DFT results

## diamond cubic Si, Sn_{Si}–Pt_{Si} complex, charge -1, spin 1/2, about C1 symmetry, nucleus: Pt with 3 Si at 2.31 Å and 1 Sn at 2.56 Å, part of the defect and with the most spin
r²SCAN on HSE06 geometries results
remark: transition-metal guests' couplings missed their lab check; sensitive to the k-mesh; rough, as it's sensitive to the k-mesh; the orbital term is left out, and may be large; in a test radical the isotropic part was over 25% off the all-electron value
¹⁹⁵Pt dipolar hyperfine constant A_dip (A_∥ = A_iso + 2A_dip): 259 MHz

## rutile TiO₂ (space group P4₂/mnm), Pt_{Ti}, charge -1, spin 1/2, about D2h symmetry, nucleus: Pt with 6 O at 2.02 to 2.08 Å, part of the defect and with the most spin
PBEsol on HSE06 geometries results
remark: transition-metal guests' couplings missed their lab check; the orbital term is left out, and may be large
¹⁹⁵Pt dipolar hyperfine constant A_dip (A_∥ = A_iso + 2A_dip): 143 MHz